First-principles data

At the RPBE ΔSCF on r2SCAN+rVV10 geometries level, a surface Ir atom (bonded to 9 Ir, and to O of the adsorbate; 0.1 Å above the adsorbate-free surface's top heavy atom) beside reacted HCHO (split into CHO (on Ir) and H (on Ir)) on bare (111)-oriented iridium surface (at a coverage of 0.98/nm²) (remark: other products may be lower) shows a core-level Ir 4f7/2 binding energy (from the Fermi level, calibrated to one measured line) of 60.64 eV and a core-level Ir 4f7/2 binding-energy shift (relative to the substrate's own line) of -0.17 eV. According to LAK + defect scattering theory, Cu at the Ti position (Cu_Ti) in orthorhombic titanium monosilicide (Pnma, #62) (remark: not checked against measurements; only the initial slope, as a whole at.% may add far less) has a residual resistivity in the dilute limit (averaged over directions) of 122 μΩ cm per at.%. At the r2SCAN meta-GGA level, the intrinsic stacking fault on (111) in Pd (Fm-3m) (under 2% compressive biaxial strain in the plane) (remark: not checked against measurements) shows a fault energy of 135 mJ/m². According to GGA-PBEsol, wurtzite GaN with Zn on 4.17% of the cation sites and Zr on 4.17% of the cation sites (stress-free, one quasi-random Ga44Zn2Zr2N48 cell) (remark: not checked against measurements) has a lattice constant a of 3.203 Å and a lattice constant c of 5.199 Å. According to rev-vdW-DF2 on r2SCAN+rVV10 geometries, one Ag atom on a free-standing pristine ZrS₂ monolayer with the octahedral 1T structure (remark: the same calculation in r2SCAN+rVV10 missed its lab check; may not be converged) has an energy relative to the free atom (at the transition state for passing through) of 1.19 eV. According to harmonic transition-state theory on RPBE//rev-vdW-DF2, the reaction Al(CH3CH(CH2)CH3)2* + TaBr5* → Al(CH3CH(CH2)CH3)2Br* + TaBr4* on Al-terminated Al3Ta(110) has a log10 of the backward rate constant in s⁻¹ (300 °C, per site at unit coverages) of -0.5. According to harmonic transition-state theory on rev-vdW-DF2, the reaction HfBr* → Hf* + Br* on Si-terminated HfSi(210) (axes b < c < a) (remark: this method missed its lab check on barriers) has a log10 of the forward rate constant in s⁻¹ (200 °C) of 2.0, a log10 of the forward rate constant in s⁻¹ (300 °C) of 3.8, a log10 of the forward rate constant in s⁻¹ (400 °C) of 5.1 and a log10 of the backward rate constant in s⁻¹ (300 °C, per site at unit coverages) of 12.1. At the rev-vdW-DF2//r2SCAN+rVV10 level, an inhibitor layer of butylphosphonic acid (bound by BuPO3H2 + OH* → PC4H10O3* + H2O) on amorphous SiO₂ with 4.1 OH/nm² (1.45 nm² surface unit cell) (remark: r2SCAN+rVV10 missed its lab check on layers' densities and losses; one patch of a glass that a learned potential made; the reference surface relaxed to a lower form; the slab has a lower form) shows a saturation coverage (until sites run out or further molecules gain over 0.6 eV less than the first) of 3.4 molecules per nm². According to r2SCAN meta-GGA, W at the Ta position (W_Ta) in tetragonal Ta₄N₃ (I4/mmm, #139) (ordered alloy, lowest of the nonequivalent sites, rich conditions capped by the pure elements or the onset of spontaneous vacancies, other compounds excluded) (remark: not checked against measurements) has a solution energy (Ta-rich, W from bulk W) of 1.13 eV and a solution energy (N-rich, W from bulk W) of 0.85 eV. At the B2GP-PLYP-D3(BJ)//ωB97X-D3(BJ) level, the gas-phase ion-pair formation e⁻ + TaOCl2 → TaOCl⁺ + Cl⁻ + e⁻ (remark: not checked against measurements) shows a thermochemical threshold energy at 0 K of 9.61 eV. At the r2SCAN-D4//ωB97X-D3(BJ) level, the gas-phase dissociative ionization e⁻ + Si(O)H2 → SiH2 + O⁺ + 2 e⁻ (remark: not checked against measurements) shows a thermochemical threshold energy at 0 K of 20.13 eV. At the HSE06 on r2SCAN geometries level, an O atom (bonded to 1 In and 3 Zn; 3.92 Å from the defect) at an O vacancy (charge +2; the missing O was bonded to 1 Ga and 2 Zn; nearest metals Zn at 2.2 Å, Ga at 2.3 Å, Zn at 2.5 Å, Zn at 3.1 Å and Ga at 3.7 Å) in amorphous InGaZnO₄ with a low mass density of 5.53 g cm⁻³ (remark: such values missed their lab check; a learned potential made the glass) shows a quadrupole coupling C_Q of ¹⁷O of 1.82 MHz. According to PBE0-D3(BJ)//ωB97X-D3(BJ), the gas-phase reaction Ru(cyclo[CHCHCHCHN])(EtCp) + Si(NH2)4 → Ru(EtCp)(NH2) + Si(NH2)3(cyclo[NCHCHCHCH]) (second reactant: a molecular model of an amino group; surface modeled: silicon nitride) (remark: not checked against measurements) has a transition-state enthalpy at 298 K (relative to the separated reactants, singlet path, step 2 of 2) of 88.5 kJ/mol. At the RPBE//rev-vdW-DF2 level, Ta((CH3)3CN)(NH3) adsorbed on N-terminated ε-TaN(10-11) (remark: the same calculation in rev-vdW-DF2 missed its lab check) shows a formation energy (against Ta(s), CH4(g), NH3(g) and H2(g)) of 2.83 eV. According to r2SCAN+rVV10, one Zn atom on free-standing single-layer h-BN from which one hexagonal ring of six atoms is removed (in its adsorbed configuration) (remark: this method missed its lab check) has a distance from the sheet's mid-plane of 0.01 Å. According to HSE06 hybrid DFT, a native Zr interstitial (Zrᵢ) in monoclinic zirconium dioxide (P2₁/c, #14) (charge -1, spin 1/2, about C1 symmetry, nucleus: O with 4 Zr at 2.14 to 2.26 Å, 2.15 Å from the atom with the most spin) (remark: the sign means little, as η is near 1) has a quadrupole coupling eQVzz/h of ¹⁷O of -0.57 MHz and a field-gradient asymmetry η of 0.99. At the HSE06 hybrid DFT level, the Si–vacancy complex (Si_Hf–Va_O) in monoclinic hafnia (P2₁/c, #14) (charge +1, spin 1/2, on the O site with 3 Hf at a mean 2.08 Å, about C1 symmetry, nucleus: Hf with 6 O at 2.02 to 2.24 Å, with the most spin) (remark: hardly checked against measurements for such a metal; this charge is never the stable one; the orbital term is left out, and may be large; the isotropic part lacks core polarization) shows an isotropic ¹⁷⁷Hf hyperfine coupling a of 251 MHz and an axial ¹⁷⁷Hf hyperfine coupling b (A∥ = a + 2b) of 15.3 MHz. According to HSE06 hybrid DFT, rhombohedral BaPb₃ (R3̄m, #166) (r²SCAN geometry) has a mean Fermi velocity of 7.77 ×10⁵ m/s. According to HSE06 (relaxed in HSE06), O at an interstitial site in amorphous In-Ga-Zn oxide (In:Ga:Zn = 2:1:3 at. ratio) (at a site where it rests at charge 0 as a peroxide ion, with O bonded to Zn at 1.95 Å, Zn at 2.13 Å, In at 2.24 Å, and O bonded to Zn at 2.02 Å, Ga at 2.16 Å, Zn at 2.47 Å, Fermi level at the conduction band minimum, against ½O2) (remark: a learned potential made the glass; not checked against measurements, and a related check on crystals missed; one site in one model; includes a lasting rearrangement of the glass) has a formation energy (charge -2) of -0.38 eV. According to r2SCAN+rVV10, a free-standing (0001) film of 3 cation layers cut from wurtzite (P63mc) ZnO (2×2 cell, with 2 × (OH⁻ added on the positive face and H⁺ added on the negative face) per 36 Å² cell) (remark: not checked against measurements) has a change from the bulk in the spacing between cation layers 1 and 2 (counted from the polarization's positive face) of 0.8 % and a change from the bulk in the spacing between cation layers 2 and 3 (counted from the polarization's positive face) of 0.3 %. According to r2SCAN+rVV10, the band of the rock of SiH2 bonded to two Si (the higher in wavenumber of 2 such; one mode per cell) at the reacting site before the step H* + H* → H2(g) (with one atom from each of two neighbouring top atoms that aren't dimerised (SiH-H and SiH-H); each site atom also has an outer H) on H/Si(001)-(2×1) (2.4 nm² supercell) (remark: less sure, as it couples to atoms that were held) has a harmonic wavenumber of 428 cm-1 and a harmonic wavenumber with D in place of H of 321 cm-1. According to ωB97M-V//r2SCAN+rVV10, MoCl₅ on amorphous Si₂N₂O with 1.7 NH₂/nm², 3.4 OH/nm² and 3.4 NH/nm² (adsorbed without dissociation, 0.85/nm²) (remark: not checked against measurements; one small patch, and a learned potential made the glass; the surface is metastable, as it has a lower form; a bond of the surface opens) has an adsorption energy (negative if bound) of -1.56 eV. According to r2SCAN+rVV10, clean RuAl(110) with adsorbed H₂S (coverage 1.00 per nm², reacted: split into S (on Al and Ru) and 2 × H (on Ru), 2 S-H bonds opened) (remark: this method missed its lab check; other products may be lower) has a reactive adsorption energy from the gas (negative if exothermic) of -3.79 eV. According to r2SCAN meta-GGA, interstitial Al (Alᵢ) in cubic titanium nitride (Fm3̄m, #225) (remark: not checked against measurements) has a solution energy (against bulk Al) of 8.18 eV. According to harmonic transition-state theory on r2SCAN+rVV10//rev-vdW-DF2, the reaction Al(N(CH3)2)Cl* → Al(N(CH3)2)* + Cl* on Al/Co-terminated CoAl(110) (remark: the same calculation in rev-vdW-DF2 missed its lab check on barriers; the slab's lower magnetic state isn't used) has a log10 of the forward rate constant in s⁻¹ (200 °C) of 9.5, a log10 of the forward rate constant in s⁻¹ (300 °C) of 10.1, a log10 of the forward rate constant in s⁻¹ (400 °C) of 10.6 and a log10 of the backward rate constant in s⁻¹ (300 °C, per site at unit coverages) of 8.1. According to RPBE, NiAl (Pm-3m) (in tension along [211], other stresses relaxed) (remark: not checked against measurements) has an engineering tensile strain at the peak stress of 20 %. According to HSE06 hybrid DFT, TaGe2 (P6222) (r2SCAN structure) has a ballistic conductance per area (across the (0001) plane) of 0.389 ×10¹⁵ S/m², a ballistic conductance per area (across the (10-10) plane) of 0.428 ×10¹⁵ S/m², a ballistic conductance per area (across the (11-20) plane) of 0.444 ×10¹⁵ S/m² and a ballistic conductance per area (across the (10-11) plane) of 0.440 ×10¹⁵ S/m². At the PBE0-D3(BJ)//ωB97X-D3(BJ) level, gaseous RuHF2⁻ (triplet, anion of: difluorohydridoruthenium) (remark: the singlet is spin-contaminated, so the true gap is probably about twice this) shows an electronic energy of the singlet relative to the triplet of 0.38 eV. At the GGA-PBEsol level, H solute at an asymmetric (10 6̄ 4̄ 1)/(8 6̄ 2̄ 9̄) boundary (θ = 70°) in HCP Ru (lowest arrangement found, 3.97 solute atoms per nm²) (remark: not checked against measurements) shows a segregation energy from its most stable site in bulk Ru (negative if bound) (mean per solute atom) of -0.36 eV. At the rev-vdW-DF2 level, H loss from adsorbed Mo(NH₃)(PF₃) to give Mo(NH₂)(PF₃)* and H* on β-Mo₂N(001) with Mo/N termination (remark: this method puts whole depositions too far uphill) shows a reaction energy (each species adsorbed separately) of -1.04 eV. According to RPBE ΔSCF on r2SCAN+rVV10 geometries, a surface Cu atom (bonded to 9 Cu, and to Zn of the adsorbate; level with the adsorbate-free surface's top heavy atom; one of 3 alike) beside reacted ZnCl2 (split into ClZn (on Cu) and Cl (on Cu)) on bare (111)-oriented copper surface (at a coverage of 1.14/nm²) (remark: its lab check passed, but had no case like this; other products may be lower) has a core-level Cu 2p3/2 binding energy (from the Fermi level, calibrated to one measured line) of 932.77 eV and a core-level Cu 2p3/2 binding-energy shift (relative to the substrate's own line) of -0.04 eV. At the optB88-vdW//rev-vdW-DF2 level, Rh(C2H4)2 adsorbed on Rh(111) (remark: the same calculation in rev-vdW-DF2 missed its lab check) shows a formation energy (against Rh(s), CH4(g) and H2(g)) of 3.42 eV.